Relaxed structures from a DFT study of interstitial Cl near the interface of amorphous HfO2 on amorphous InGaZn4O7

They can include metastable forms and reference structures, such as a clean host or a free molecule. Learned potentials proposed many of the starting structures, and made any amorphous part.

A periodic cell (ClGa11Hf40In11O157Zn44, charge +3), relaxed in r2SCAN:
264
Lattice="11 0 0 0 11 0 0 0 26.5684" pbc="T T T"
O 4.459 8.67 0.053
O 7.277 8.851 0.198
O 3.052 6.5 0.59
O 0.012 7.169 0.603
In 1.551 2.583 0.788
O 9.725 9.523 1.005
Zn 0.142 10.838 1.04
Zn 8.151 5.702 1.146
Zn 6.055 1.691 1.241
Cl 6.585 7.726 1.178
O 1.918 10.019 1.273
O 1.391 4.537 1.428
Zn 2.906 8.394 1.363
O 5.406 10.759 1.45
O 6.134 5.064 1.475
In 7.941 10.493 1.596
Zn 3.459 0.116 1.85
Zn 4.474 6.027 1.946
O 10.953 1.643 1.983
O 7.927 1.471 2.169
Zn 10.287 7.992 2.271
O 2.717 1.864 2.381
O 8.828 4.17 2.524
O 8.665 6.955 2.552
Ga 9.382 2.408 2.675
Zn 6.811 3.957 2.93
O 4.148 7.791 2.876
O 5.583 2.457 3.004
Zn 5.36 9.28 3.008
Zn 1.514 5.222 3.174
O 7.144 9.899 3.498
O 3.557 5.364 3.598
Zn 1.044 1.855 3.654
In 3.714 3.203 3.749
O 0.208 6.558 3.694
O 4.086 10.656 3.867
O 10.299 9.203 3.978
Zn 5.684 0.804 4.239
In 9.017 5.719 4.171
O 1.67 3.569 4.348
O 9.945 1.939 4.454
Zn 10.201 0.019 4.706
O 7.096 4.803 4.673
Ga 3.594 7.021 4.653
O 2.253 8.448 4.69
Ga 0.473 7.999 4.82
Zn 8.252 8.953 4.757
O 1.355 0.402 5.071
Ga 2.841 10.155 5.106
O 4.687 2.313 5.378
O 8.254 7.239 5.638
O 5.098 7.494 5.612
Zn 6.228 3.417 5.679
Zn 1.04 4.713 5.849
O 10.035 5.003 5.851
Zn 9.548 3.104 6.088
Zn 6.511 6.211 6.095
O 8.933 10.418 6.09
O 6.103 10.991 6.132
O 2.41 6.104 6.209
Ga 1.194 1.436 6.64
O 0.085 7.92 6.605
O 7.775 2.482 6.745
Zn 5.445 9.106 6.652
O 3.55 9.898 6.816
Ga 7.71 0.573 6.901
Zn 4.621 1.123 6.881
O 0.451 3.075 6.891
O 5.407 4.7 6.998
In 9.456 6.607 7.34
Zn 10.28 9.61 7.405
O 2.782 1.277 7.538
Zn 3.677 5.304 7.512
O 0.055 0.399 7.667
Zn 1.818 7.508 7.687
O 7.708 5.542 8.024
O 6.351 8.405 8.277
O 5.247 2.041 8.526
In 6.604 3.684 8.482
Ga 2.671 10.527 8.465
O 7.674 0.293 8.708
Zn 0.649 3.927 8.702
O 10.801 5.677 8.705
O 9.418 8.432 8.741
O 1.433 9.163 8.72
O 3.426 6.939 8.839
O 2.613 4.197 8.902
Zn 3.317 2.401 9.228
Ga 0.229 0.973 9.426
Zn 4.637 8.389 9.351
In 6.76 6.492 9.602
O 4.188 10.277 9.602
Zn 5.748 0.577 9.658
O 10.681 2.649 9.8
In 7.731 9.383 9.767
O 2.006 0.766 9.894
O 5.365 4.935 10.066
In 10.976 9.002 10.321
Zn 8.289 1.366 10.416
O 7.379 3.132 10.436
Ga 10.322 5.957 10.448
O 10.078 10.921 10.356
In 3.303 5.542 10.467
O 6.043 8.043 10.796
O 8.466 6.157 10.864
O 0.586 7.157 11.026
O 4.065 2.117 11.06
O 6.926 10.999 11.088
Zn 5.58 3.371 11.385
O 8.955 8.901 11.493
In 3.301 10.984 11.52
Zn 8.445 4.304 11.624
O 10.443 4.584 11.701
Zn 10.773 2.649 11.764
O 1.559 9.786 11.921
O 2.299 4.603 12.089
O 3.717 6.916 12.099
Zn 2.058 7.951 12.185
O 9.094 1.611 12.293
Zn 9.427 10.648 12.257
Zn 2.731 2.674 12.403
Zn 8.319 7.411 12.526
Ga 5.188 7.967 12.514
O 4.728 9.762 12.591
Zn 6.415 10.792 12.939
O 1.007 1.823 12.973
Zn 0.576 5.432 13.078
O 5.136 4.018 13.183
O 6.55 7.063 13.391
O 3.667 0.915 13.47
O 8.177 4.112 13.543
Zn 3.485 5.115 13.627
Zn 1.038 10.869 13.696
O 6.528 1.624 13.772
O 1.37 7.11 13.781
Ga 8.265 2.277 13.853
Zn 6.481 5.119 13.931
O 9.54 6.66 13.855
O 10.201 9.98 13.908
Zn 10.72 8.118 14.315
O 7.156 9.606 14.308
O 2.943 3.183 14.386
O 10.924 4.251 14.623
Zn 4.086 10.249 14.571
Hf 4.805 2.243 14.691
O 4.509 8.241 14.743
O 2.187 9.726 14.863
Hf 1.116 2.67 14.991
O 9.306 1.525 15.18
Hf 9.255 5.241 15.289
O 3.093 5.754 15.436
Hf 2.573 7.714 15.404
Hf 8.738 10.316 15.4
Hf 6.515 7.852 15.527
O 0.964 0.835 15.626
O 7.239 5.894 15.585
O 4.76 0.662 15.993
O 5.08 3.751 16.049
O 0.617 7.995 16.141
O 8.489 8.332 16.11
O 8.166 3.75 16.208
O 7.523 0.46 16.557
O 10.224 10.008 16.729
O 1.829 3.284 16.809
Hf 1.308 10.247 16.88
O 5.359 6.56 17.001
O 5.888 9.085 17.041
Hf 3.361 4.63 17.124
O 9.787 5.976 17.082
Hf 8.713 2.07 17.2
O 2.886 8.757 17.169
Hf 6.574 4.716 17.347
Hf 10.119 7.958 17.507
Hf 5.822 0.053 17.668
O 1.937 0.649 18.126
O 10.228 3.449 18.07
Hf 4.453 7.92 18.178
O 10.137 0.982 18.3
O 7.23 2.854 18.316
O 2.939 6.223 18.326
Hf 0.91 2.268 18.53
O 4.867 4.276 18.494
O 7.667 5.83 18.729
O 0.392 9.286 18.692
O 8.745 8.632 18.915
O 7.454 0.239 19.025
O 4.662 9.885 18.966
O 5.082 1.485 19.215
O 2.283 3.791 19.209
Hf 9.556 5.09 19.162
O 0.171 6.676 19.213
Hf 9.311 10.56 19.594
O 5.569 7.362 19.822
Hf 4.156 3.228 20.074
Hf 1.796 5.669 20.056
Hf 7.618 7.595 20.22
Hf 7.172 1.973 20.283
O 8.62 3.621 20.38
O 0.574 1.973 20.524
Hf 1.071 8.844 20.473
O 2.676 7.54 20.641
Hf 4.345 10.979 20.576
O 2.38 10.33 20.72
O 8.954 1.129 20.819
O 10.902 4.632 20.773
O 8.973 6.369 20.885
O 5.881 3.42 21.079
O 10.81 10.348 21.098
O 3.311 1.692 21.171
O 3.497 4.942 21.23
O 8.319 9.469 21.303
O 6.158 0.503 21.446
Hf 9.969 2.741 21.59
Hf 4.644 7.337 21.673
O 4.771 9.388 21.812
Hf 1.555 0.796 21.925
O 6.727 7.839 22.12
O 10.881 7.936 22.099
O 1.349 5.893 22.344
Hf 10.177 5.864 22.425
Hf 6.668 9.927 22.602
O 7.846 2.504 22.658
O 5.604 5.864 22.78
O 1.595 3.057 22.883
Hf 6.489 4.041 22.927
O 10.773 1.116 23.044
Hf 9.95 9.834 22.957
Hf 2.805 4.531 23.127
O 1.349 9.719 23.094
O 10.217 3.952 23.265
O 8.163 5.454 23.273
O 3.518 7.451 23.344
Hf 1.478 7.667 23.513
O 4.543 3.449 23.588
O 8.275 10.84 23.572
O 2.53 0.814 23.772
O 8.726 8.223 23.965
Hf 7.067 6.98 24.078
O 5.676 0.647 24.257
O 5.968 8.85 24.387
Hf 7.757 1.521 24.582
Hf 0.367 2.536 24.552
O 10.944 6.734 24.557
Hf 4.022 1.879 24.826
O 2.472 5.716 24.778
O 7.051 3.541 24.911
O 10.7 9.609 24.925
Zn 9.04 4.384 25.01
Hf 1.798 10.419 25.088
O 9.435 2.231 25.227
O 2.155 8.416 25.318
O 2.337 2.97 25.44
O 5.642 6.127 25.374
Hf 3.952 7.196 25.378
O 10.98 4.18 25.793
Hf 9.742 8.039 25.779
O 3.644 0.089 25.908
O 8.461 6.283 25.873
Hf 5.554 10.257 25.886
O 0.777 0.948 26.021
Zn 5.805 4.331 26.226
O 7.259 0.42 26.293
Hf 1.134 5.719 26.37
O 4.965 2.588 26.484

A periodic cell (ClGa11Hf40In11O157Zn44, charge +1), relaxed in r2SCAN:
264
Lattice="11 0 0 0 11 0 0 0 26.5684" pbc="T T T"
O 4.378 8.707 0.355
O 0.153 7.117 0.565
O 6.972 8.885 0.574
O 3.064 6.516 0.656
In 1.418 2.457 0.904
Zn 7.692 6.617 1.021
O 9.733 9.485 1.008
Zn 0.186 10.743 1.13
Zn 5.957 1.774 1.318
O 6.199 5.436 1.31
O 1.416 4.441 1.505
Zn 2.804 8.299 1.538
O 5.208 10.91 1.633
O 1.833 9.908 1.703
In 7.988 10.513 1.656
Zn 4.49 6.034 1.973
O 10.854 1.537 2.1
Zn 3.314 0.034 2.214
Zn 10.257 7.924 2.212
O 2.64 1.822 2.504
O 7.799 1.354 2.563
O 5.467 3.095 2.598
O 8.53 7.13 2.648
O 8.919 4.068 2.711
Zn 6.935 4.268 2.736
Ga 9.316 2.313 2.893
Zn 5.33 9.203 2.871
O 4.214 7.726 2.968
Zn 1.526 5.165 3.243
O 7.052 9.842 3.532
O 3.524 5.358 3.619
In 3.776 3.195 3.719
O 0.175 6.505 3.658
Zn 1.023 1.839 3.762
O 10.277 9.152 3.972
O 4.114 10.521 4.05
In 9.07 5.707 4.119
Zn 5.925 0.381 4.316
O 1.76 3.515 4.461
O 10.036 1.858 4.609
O 7.112 4.882 4.627
O 2.233 8.342 4.635
Ga 3.624 6.956 4.694
Zn 8.281 8.83 4.66
Ga 0.449 7.939 4.794
Zn 10.256 10.923 4.779
O 1.356 0.286 5.115
O 5.057 2.071 5.051
Ga 2.809 10.01 5.197
Zn 6.397 3.371 5.505
O 8.317 7.196 5.651
O 5.091 7.377 5.738
Zn 1.086 4.689 5.92
O 10.085 4.968 5.862
Zn 6.562 6.145 6.105
O 8.92 10.34 6.096
Zn 9.61 3.082 6.162
O 2.45 6.087 6.241
O 6.09 10.851 6.313
Ga 1.231 1.374 6.649
O 0.136 7.906 6.599
O 7.814 2.421 6.739
Zn 5.418 9 6.735
Zn 4.726 1.264 6.769
Ga 7.744 0.504 6.938
O 0.52 3.022 6.947
O 5.379 4.5 6.888
O 3.374 9.509 6.913
In 9.493 6.574 7.333
O 2.895 1.139 7.407
Zn 10.293 9.557 7.41
Zn 3.747 5.293 7.506
Zn 2.021 7.667 7.566
O 0.072 0.358 7.671
O 7.65 5.539 7.96
O 6.381 8.362 8.346
In 6.608 3.657 8.425
O 5.269 2.007 8.495
Ga 2.7 10.475 8.473
O 7.737 0.275 8.744
Zn 0.677 3.894 8.744
O 10.715 5.571 8.732
O 3.494 6.919 8.841
O 9.433 8.388 8.751
O 1.433 9.144 8.784
O 2.639 4.16 8.883
Zn 3.35 2.366 9.195
Ga 0.244 0.939 9.427
Zn 4.663 8.368 9.442
Zn 5.765 0.556 9.646
In 6.76 6.471 9.602
O 4.214 10.258 9.606
O 2.048 0.79 9.82
O 10.679 2.608 9.808
In 7.744 9.352 9.792
O 5.361 4.908 10.013
In 10.98 8.955 10.333
Zn 8.294 1.367 10.411
O 7.384 3.13 10.401
O 10.118 10.884 10.371
In 3.302 5.524 10.45
Ga 10.306 5.928 10.464
O 8.453 6.132 10.868
O 6.065 8.002 10.853
O 4.093 2.101 11.025
O 0.584 7.111 11.049
O 6.933 10.986 11.09
Zn 5.585 3.366 11.352
O 8.963 8.868 11.497
In 3.328 10.991 11.522
Zn 8.432 4.282 11.628
O 10.43 4.561 11.719
Zn 10.778 2.637 11.767
O 1.589 9.788 11.903
O 2.289 4.593 12.062
O 3.724 6.89 12.093
Zn 2.082 7.953 12.181
Zn 9.417 10.64 12.234
O 9.09 1.609 12.276
Zn 2.746 2.672 12.382
Zn 8.31 7.391 12.542
Ga 5.177 7.954 12.569
O 4.711 9.743 12.578
Zn 6.381 10.78 12.931
O 1.021 1.823 12.96
O 5.138 4.012 13.148
Zn 0.557 5.451 13.078
O 3.694 0.944 13.439
O 6.557 7.026 13.406
O 8.178 4.11 13.547
Zn 3.485 5.127 13.591
Zn 1.048 10.866 13.678
O 6.538 1.616 13.761
Ga 8.267 2.278 13.841
O 1.386 7.119 13.774
O 9.563 6.653 13.863
O 10.213 9.974 13.86
Zn 6.478 5.086 13.954
Zn 10.742 8.126 14.321
O 7.149 9.589 14.273
O 2.944 3.211 14.392
O 10.923 4.263 14.636
Zn 4.079 10.257 14.587
Hf 4.799 2.229 14.652
O 4.515 8.199 14.707
O 2.183 9.721 14.87
Hf 1.131 2.689 14.976
O 9.305 1.517 15.155
Hf 9.272 5.262 15.335
Hf 8.737 10.32 15.345
O 3.105 5.754 15.408
Hf 2.575 7.713 15.416
Hf 6.497 7.831 15.519
O 0.976 0.848 15.586
O 7.25 5.881 15.597
O 4.768 0.675 15.987
O 5.089 3.751 16.011
O 8.477 8.326 16.06
O 8.191 3.752 16.211
O 0.638 7.947 16.153
O 7.552 0.437 16.559
O 10.237 10.002 16.604
O 1.814 3.3 16.813
Hf 1.29 10.274 16.849
O 5.368 6.556 17.008
O 5.867 9.086 16.998
Hf 3.377 4.609 17.069
O 9.803 6.018 17.127
Hf 8.738 2.063 17.186
O 2.884 8.764 17.186
Hf 6.58 4.686 17.348
Hf 10.069 8.025 17.439
Hf 5.839 0.047 17.64
O 1.905 0.692 18.083
O 10.229 3.507 18.059
Hf 4.451 7.911 18.185
O 10.121 1.031 18.307
O 7.224 2.787 18.299
O 2.959 6.202 18.269
Hf 0.878 2.301 18.534
O 4.859 4.24 18.473
O 7.651 5.725 18.716
O 0.244 9.404 18.662
O 8.668 8.631 18.834
O 4.676 9.879 18.92
O 7.434 0.191 19.046
O 5.059 1.488 19.185
O 2.276 3.79 19.241
Hf 9.51 5.074 19.18
O 0.293 6.859 19.331
Hf 9.347 10.56 19.547
O 5.667 7.468 19.831
Hf 1.852 5.691 20.028
Hf 4.155 3.239 20.075
Hf 7.16 1.916 20.274
Hf 7.674 7.747 20.322
O 8.589 3.587 20.384
Hf 1.038 8.767 20.36
O 0.565 2.005 20.546
O 2.78 7.602 20.512
O 2.326 10.334 20.511
Hf 4.262 10.99 20.476
O 10.898 4.659 20.744
O 8.926 1.06 20.862
O 8.965 6.405 20.911
O 5.875 3.359 21.101
O 3.613 5.06 21.137
O 10.869 10.362 21.08
O 3.259 1.685 21.159
O 8.505 9.394 21.213
O 6.04 0.513 21.463
Hf 9.933 2.702 21.6
Hf 4.661 7.4 21.616
Hf 1.519 0.702 21.837
O 4.546 9.457 21.832
O 10.95 8.001 22.065
O 1.413 5.988 22.239
O 6.629 8.138 22.281
Hf 10.271 5.859 22.394
O 5.787 5.894 22.588
O 7.843 2.467 22.712
Hf 9.761 9.84 22.801
Hf 6.548 4.018 22.922
Hf 6.161 10.168 22.924
O 10.786 1.167 22.987
O 1.657 9.762 22.985
O 1.771 3.385 23.091
Hf 3.004 4.818 23.117
O 10.264 3.936 23.23
O 8.223 5.419 23.316
O 3.527 7.226 23.275
Hf 1.545 7.759 23.44
O 4.619 3.555 23.642
O 8.085 10.785 23.573
O 2.309 1.042 23.792
O 8.866 8.115 23.75
Hf 7.119 6.946 23.942
O 5.565 0.646 24.305
O 0.062 6.653 24.432
Hf 0.461 2.571 24.508
O 5.294 8.968 24.538
Hf 7.764 1.55 24.671
O 10.775 9.545 24.713
Hf 3.907 2.037 24.857
O 2.605 5.731 24.896
O 7.141 3.578 24.955
Hf 1.74 10.48 24.969
Zn 9.075 4.416 25.09
O 9.496 2.116 25.175
O 5.688 6.233 25.27
O 2.217 8.496 25.25
Hf 4.015 7.382 25.441
Hf 9.999 7.897 25.643
Cl 7.738 8.96 25.642
O 2.284 2.984 25.665
O 10.951 4.16 25.792
O 8.54 6.363 25.848
O 3.484 0.189 25.913
O 0.731 0.865 26.09
Zn 5.846 4.419 26.208
Hf 5.283 10.345 26.152
O 4.988 2.664 26.389
Hf 1.26 5.577 26.426
O 7.111 0.573 26.468

A periodic cell (ClGa11Hf40In11O157Zn44, charge -1), relaxed in r2SCAN:
264
Lattice="11 0 0 0 11 0 0 0 26.5684" pbc="T T T"
O 4.33 8.664 0.368
O 0.051 7.151 0.543
O 2.976 6.535 0.696
In 1.394 2.493 0.88
O 9.714 9.464 0.894
Zn 7.436 7.061 1.037
O 6.727 8.899 1.141
Zn 0.166 10.734 1.083
Zn 6 1.798 1.334
O 6.191 5.555 1.319
O 1.332 4.472 1.485
O 5.144 0.01 1.614
Zn 2.781 8.319 1.582
In 7.976 10.48 1.622
O 1.806 9.926 1.711
Zn 4.444 6.067 1.965
O 10.857 1.535 2.069
Zn 3.307 0.04 2.223
Zn 10.212 7.92 2.17
O 7.834 1.357 2.474
O 2.621 1.852 2.481
O 5.514 3.145 2.629
O 8.931 4.086 2.694
Zn 6.953 4.373 2.684
Zn 5.512 9.098 2.674
Ga 9.315 2.322 2.841
O 8.486 7.206 2.768
O 4.216 7.761 3.001
Zn 1.521 5.157 3.226
O 3.504 5.367 3.622
Zn 1.018 1.819 3.747
In 3.78 3.191 3.689
O 0.161 6.49 3.668
O 7.051 9.937 3.674
O 10.261 9.156 3.939
In 9.092 5.68 4.119
O 4.033 10.557 4.064
Zn 5.832 0.292 4.373
Zn 8.231 8.639 4.425
O 1.756 3.504 4.458
O 10.012 1.867 4.573
O 7.126 4.876 4.626
O 2.201 8.328 4.642
Ga 3.623 6.978 4.679
Zn 10.152 10.923 4.739
Ga 0.414 7.945 4.784
O 1.3 0.277 5.117
O 5.034 2.058 5.055
Ga 2.762 10.006 5.195
Zn 6.379 3.359 5.449
O 8.312 7.177 5.673
O 5.063 7.346 5.785
Zn 1.085 4.667 5.913
O 10.086 4.95 5.878
Zn 9.59 3.063 6.136
Zn 6.566 6.132 6.097
O 8.935 10.403 6.153
O 2.427 6.077 6.26
O 6.03 10.849 6.409
O 0.118 7.921 6.599
Ga 1.209 1.345 6.651
O 7.789 2.424 6.747
Zn 5.404 8.989 6.736
Zn 4.691 1.292 6.78
O 0.493 2.989 6.949
O 5.382 4.492 6.88
O 3.317 9.48 6.919
Ga 7.71 0.503 6.951
In 9.496 6.567 7.332
O 2.874 1.13 7.425
Zn 10.229 9.558 7.39
Zn 3.755 5.3 7.489
Zn 2.028 7.677 7.544
O 0.147 0.287 7.73
O 7.658 5.525 7.978
In 6.617 3.644 8.404
O 6.376 8.35 8.358
O 5.255 2.018 8.514
Ga 2.678 10.46 8.483
Zn 0.672 3.884 8.73
O 10.712 5.565 8.741
O 7.725 0.277 8.768
O 3.514 6.901 8.844
O 9.426 8.382 8.769
O 2.633 4.149 8.885
O 1.484 9.081 8.862
Zn 3.342 2.359 9.208
Zn 4.654 8.364 9.449
Ga 0.258 0.928 9.459
Zn 5.762 0.543 9.631
In 6.749 6.463 9.601
O 4.214 10.255 9.607
O 10.686 2.6 9.814
In 7.728 9.345 9.805
O 2.059 0.78 9.854
O 5.36 4.899 10.023
In 10.969 8.941 10.331
Zn 8.278 1.358 10.431
O 7.382 3.125 10.401
In 3.305 5.514 10.447
O 10.123 10.878 10.399
Ga 10.292 5.918 10.469
O 8.441 6.126 10.876
O 6.059 7.991 10.863
O 4.091 2.102 11.043
O 0.549 7.104 11.092
O 6.916 10.984 11.105
Zn 5.585 3.363 11.353
O 8.947 8.866 11.507
In 3.335 10.983 11.534
Zn 8.418 4.275 11.632
O 10.416 4.55 11.722
Zn 10.768 2.631 11.774
O 1.593 9.784 11.925
O 2.282 4.596 12.06
O 3.722 6.884 12.097
Zn 2.08 7.949 12.189
Zn 9.413 10.632 12.249
O 9.082 1.604 12.291
Zn 2.741 2.671 12.377
Zn 8.309 7.383 12.55
Ga 5.177 7.943 12.581
O 4.713 9.731 12.585
O 1.023 1.813 12.949
Zn 6.374 10.781 12.947
Zn 0.544 5.461 13.073
O 5.136 4.013 13.152
O 6.56 7.02 13.418
O 3.705 0.925 13.458
O 8.168 4.103 13.549
Zn 3.474 5.12 13.599
Zn 1.055 10.849 13.681
O 6.536 1.619 13.778
O 1.401 7.111 13.787
Ga 8.266 2.274 13.864
O 9.576 6.639 13.853
O 10.216 9.96 13.865
Zn 6.467 5.08 13.976
Zn 10.747 8.113 14.34
O 7.151 9.593 14.282
O 2.943 3.2 14.37
O 10.918 4.25 14.621
Zn 4.084 10.25 14.606
Hf 4.797 2.23 14.67
O 4.521 8.193 14.715
O 2.19 9.705 14.88
Hf 1.131 2.682 14.968
O 9.316 1.511 15.165
Hf 9.267 5.246 15.328
O 3.11 5.738 15.422
Hf 2.587 7.696 15.439
Hf 8.746 10.307 15.36
Hf 6.506 7.83 15.538
O 0.984 0.837 15.566
O 7.25 5.873 15.607
O 4.777 0.678 16.006
O 5.091 3.751 16.026
O 8.491 8.307 16.044
O 8.185 3.735 16.204
O 0.655 7.921 16.158
O 7.563 0.433 16.566
O 10.255 9.969 16.596
O 1.824 3.296 16.788
Hf 1.3 10.272 16.849
O 5.376 6.566 17.021
O 5.878 9.091 17.007
Hf 3.378 4.618 17.115
O 9.805 5.997 17.101
Hf 8.743 2.064 17.213
O 2.894 8.776 17.199
Hf 6.599 4.689 17.374
Hf 10.1 7.994 17.462
Hf 5.856 0.053 17.661
O 10.237 3.498 18.042
O 1.937 0.695 18.056
Hf 4.452 7.907 18.21
O 10.165 1.013 18.263
O 7.248 2.817 18.328
O 2.964 6.225 18.272
Hf 0.897 2.3 18.511
O 4.885 4.258 18.488
O 7.673 5.769 18.719
O 0.262 9.406 18.66
O 8.662 8.628 18.79
O 4.707 9.877 18.94
O 7.468 0.225 19.051
O 5.082 1.489 19.188
O 2.311 3.813 19.187
Hf 9.553 5.084 19.188
O 0.269 6.837 19.25
Hf 9.373 10.567 19.543
O 5.665 7.452 19.845
Hf 4.17 3.25 20.091
Hf 1.808 5.674 20.074
Hf 7.207 1.932 20.338
Hf 7.688 7.714 20.282
Hf 1.11 8.807 20.346
O 8.626 3.624 20.379
Hf 4.313 0.005 20.496
O 0.634 2.014 20.507
O 2.791 7.592 20.517
O 2.368 10.365 20.503
O 10.957 4.652 20.685
O 9.009 1.116 20.807
O 8.977 6.394 20.924
O 5.888 3.383 21.098
O 8.55 9.354 21.14
O 10.907 10.382 21.088
O 3.304 1.697 21.17
O 3.581 5.028 21.152
O 6.078 0.497 21.488
Hf 10.026 2.779 21.568
Hf 4.692 7.41 21.651
O 4.58 9.458 21.833
Hf 1.56 0.73 21.859
O 0.061 8.012 21.982
O 1.375 5.966 22.281
O 6.666 8.148 22.301
Hf 10.185 6.001 22.537
O 5.811 5.897 22.576
O 7.826 2.492 22.661
Hf 9.777 9.763 22.743
O 10.845 1.259 22.938
O 1.75 3.359 23.024
Hf 6.518 4.009 22.956
O 1.737 9.773 22.987
Hf 6.172 10.14 22.983
Hf 2.979 4.794 23.139
O 10.281 4.003 23.209
O 3.502 7.173 23.255
O 8.195 5.344 23.405
Hf 1.558 7.767 23.438
O 8.178 10.886 23.355
O 9.094 7.787 23.492
O 4.598 3.522 23.647
O 2.35 1.056 23.8
Hf 7.154 6.941 23.977
O 5.659 0.644 24.33
Hf 0.517 2.557 24.483
O 0.114 6.665 24.513
O 5.065 8.98 24.5
Hf 7.787 1.501 24.628
O 10.756 9.544 24.616
Hf 3.985 1.99 24.94
O 2.616 5.695 24.927
O 7.135 3.517 24.971
Zn 9.1 4.239 25.012
Hf 1.818 10.476 24.975
O 9.527 2.123 25.117
O 5.658 6.22 25.244
Cl 7.592 9.141 25.234
O 2.179 8.47 25.264
Hf 3.987 7.379 25.432
O 2.316 2.945 25.648
Hf 9.893 7.957 25.615
O 10.968 4.144 25.776
O 3.568 0.137 25.886
O 8.4 6.58 25.876
O 0.756 0.845 26.061
Zn 5.893 4.469 26.239
Hf 5.409 10.212 26.239
O 4.998 2.742 26.443
Hf 1.2 5.647 26.403
O 7.155 0.607 26.466
